Calculated properties

Compound & Symmetry & System & Method & Result \\
\hline
CIn7Nb2 & R-3m & wavelength: 1240, thickness: 10 & DFT (r2SCAN) & yellowness b* 0.00; chroma C* 0.00; share of sunlight that a flat surface absorbs 20 %; transmittance of daylight through a film 10 nm thick 12 %; width of the hyperbolic range of photon energy 0.00 eV; contrast of the reflectance between polarisations at 1240 nm 4 points \\
MgPd5In3Si & R3m & wavelength: 800, thickness: 10 & DFT-PBEsol & yellowness b* 6; chroma C* 7; share of sunlight that a flat surface absorbs 34 %; transmittance of daylight through a film 10 nm thick 43 %; width of the hyperbolic range of photon energy 0.00 eV; contrast of the reflectance between polarisations at 800 nm 6 points \\
Al3BaCu6Sr2 & P-3m1 & wavelength: 555, thickness: 10 & DFT-PBEsol & yellowness b* 22; chroma C* 23; share of sunlight that a flat surface absorbs 34 %; transmittance of daylight through a film 10 nm thick 52 %; width of the hyperbolic range of photon energy 0.00 eV; contrast of the reflectance between polarisations at 555 nm 39 points \\
BaH8Mg2Rh & Pmmm & wavelength: 633, thickness: 10 & DFT (r2SCAN) & yellowness b* 7; chroma C* 27; share of sunlight that a flat surface absorbs 59 %; transmittance of daylight through a film 10 nm thick 91 %; width of the hyperbolic range of photon energy 0.13 eV; contrast of the reflectance between polarisations at 633 nm 43 points \\
CaInMg & P-62m & wavelength: 300, thickness: 10 & DFT-PBEsol & yellowness b* 1; chroma C* 2; share of sunlight that a flat surface absorbs 32 %; transmittance of daylight through a film 10 nm thick 25 %; width of the hyperbolic range of photon energy 0.57 eV; contrast of the reflectance between polarisations at 300 nm 2 points \\
LiMgGa & P-62m & wavelength: 350, thickness: 10 & DFT-PBEsol & yellowness b* -2; chroma C* 3; share of sunlight that a flat surface absorbs 29 %; transmittance of daylight through a film 10 nm thick 12 %; width of the hyperbolic range of photon energy 0.00 eV; contrast of the reflectance between polarisations at 350 nm 5 points \\
CuZn & P213 & wavelength: 633, thickness: 10 & DFT-PBEsol & yellowness b* -3; chroma C* 4; share of sunlight that a flat surface absorbs 23 %; transmittance of daylight through a film 10 nm thick 21 %; width of the hyperbolic range of photon energy 0.00 eV; contrast of the reflectance between polarisations at 633 nm 0 points \\
half-Heusler MgPdSb & - & wavelength: 633, thickness: 10 & DFT-PBEsol & yellowness b* -28; chroma C* 29; share of sunlight that a flat surface absorbs 39 %; share of daylight that a film 10 nm thick passes 72 %; width of the hyperbolic range of photon energy 0.00 eV \\
NaBaNiGa & Cmcm & wavelength: 633, thickness: 10 & DFT-PBEsol & yellowness b* 10; chroma C* 10; share of sunlight that a flat surface absorbs 42 %; transmittance of daylight through a film 10 nm thick 45 %; width of the hyperbolic range of photon energy 0.00 eV; contrast of the reflectance between polarisations at 633 nm 12 points \\
CaMgPb2 & P4/mmm & wavelength: 532, thickness: 10 & DFT-PBEsol & yellowness b* 6; chroma C* 7; share of sunlight that a flat surface absorbs 24 %; transmittance of daylight through a film 10 nm thick 36 %; width of the hyperbolic range of photon energy 0.00 eV; contrast of the reflectance between polarisations at 532 nm 17 points \\
As6Cu8Li15 & R-3m & wavelength: 633, thickness: 10 & DFT (r2SCAN) & yellowness b* 9; chroma C* 11; share of sunlight that a flat surface absorbs 60 %; transmittance of daylight through a film 10 nm thick 34 %; width of the hyperbolic range of photon energy 0.00 eV; contrast of the reflectance between polarisations at 633 nm 7 points \\
Al2Cu4Pd & I4/mmm & wavelength: 800, thickness: 10 & DFT-PBEsol & yellowness b* 18; chroma C* 18; share of sunlight that a flat surface absorbs 26 %; transmittance of daylight through a film 10 nm thick 43 %; width of the hyperbolic range of photon energy 0.00 eV; contrast of the reflectance between polarisations at 800 nm 5 points \\
B24Ba5Na21 & P4/mmm & wavelength: 800, thickness: 10 & DFT (r2SCAN) & yellowness b* 36; chroma C* 40; share of sunlight that a flat surface absorbs 32 %; transmittance of daylight through a film 10 nm thick 84 %; width of the hyperbolic range of photon energy 0.00 eV; contrast of the reflectance between polarisations at 800 nm 4 points \\
CaIn3 & Pm-3m & wavelength: 532, thickness: 10 & DFT (r2SCAN) & yellowness b* 1; chroma C* 1; share of sunlight that a flat surface absorbs 17 %; transmittance of daylight through a film 10 nm thick 23 %; width of the hyperbolic range of photon energy 0.00 eV; contrast of the reflectance between polarisations at 532 nm 0 points \\
BaNi2P2 & I4/mmm & wavelength: 633, thickness: 10 & DFT-PBEsol & yellowness b* 0.00; chroma C* 1; share of sunlight that a flat surface absorbs 45 %; transmittance of daylight through a film 10 nm thick 49 %; width of the hyperbolic range of photon energy 0.00 eV; contrast of the reflectance between polarisations at 633 nm 13 points \\
Ge2SnSr & P4/mmm & wavelength: 532, thickness: 10 & DFT-PBEsol & yellowness b* 0.00; chroma C* 0.00; share of sunlight that a flat surface absorbs 19 %; transmittance of daylight through a film 10 nm thick 16 %; width of the hyperbolic range of photon energy 0.00 eV; contrast of the reflectance between polarisations at 532 nm 2 points \\